Computed values

Within LDA, PbAg<sub>2</sub>Se<sub>2</sub> (P-3m1, No. 164) is found to have a wavenumber of the lowest-lying optical phonon at the Brillouin zone centre (negative if imaginary) of 62.02 cm⁻¹.